DFT results

## Pt2CuAl (Pmmm), Li substituting for Cu, 1 in 8
DFT (PBEsol) results
density of states N(E) averaged over approximately E_F ± 0.4 eV: 0.249 states/eV per atom

## Sr2Ag3In6 (P31m)
DFT (PBEsol) results
density of states N(E) averaged over approximately E_F ± 0.4 eV: 0.426 states/eV per atom

## Cu (Fm-3m)
DFT-LDA results
density of states N(E) averaged over approximately E_F ± 0.4 eV: 0.295 states/eV per atom

## triclinic ZnGa₄Al₅ (#2), Ge substitutional on Ga (Ge_Ga) (site 2 of 2), on 1 of 20 sublattice sites
DFT (r2SCAN) results
density of states N(E) averaged over approximately E_F ± 0.4 eV: 0.340 states/eV per atom